Computed values

With r²SCAN+rVV10, we obtain for a wurtzite Al0.67Sc0.33N(0001) film sandwiched between two Pt(111) electrodes under short-circuit boundary conditions (8 cation planes thick, ordered alloy with zigzag chains of the rarer cation, fcc Pt strained to fit the film, abrupt single-domain model, with Al in place of the metal of the electrode's first plane at its top interface, polarized toward the top interface, at the interface that the polarization points toward) (remark: not checked against measurements; an electrode reconstructed) an Al–Al contact density across the film/electrode interface of 3.6 per nm², a d_min(film Al–electrode Al) of 2.76 Å, a mean interfacial contact distance d(Al–Al) between film and electrode of 2.76 Å, an areal density of contacts between scandium in the film and aluminum in the electrode of 10.9 per nm², a min. contact length (film Sc to electrode Al) of 3.13 Å and a mean interfacial bond length between film Sc and electrode Al of 3.14 Å.